HSE gives a missing Al atom (v_Al) in theta-alumina (charge -1, spin 1, on the Al site with 4 O at a mean 1.77 Å, about C2h symmetry, nucleus: Al with 6 O at 1.89 to 1.96 Å, part of the defect, 3.61 Å from the atom with the most spin) an e²qQ/h of ²⁷Al of 6.64 MHz, a quadrupolar asymmetry parameter ηQ of 0.46 and a net spin within the atom's Voronoi cell of -0.001 electrons.
PBEsol on HSE06 geometries gives interstitial H in wurtzite AlN (space group P63mc) (charge 0, spin 1/2, about C3v symmetry, nucleus: Al with 4 N at 1.89 to 1.90 Å, 2.45 Å from the atom with the most spin, mean of 3 alike) (remark: this charge is never the stable one) an e²qQ/h of ²⁷Al of 1.35 MHz and a net spin within the atom's Voronoi cell of 0.001 electrons.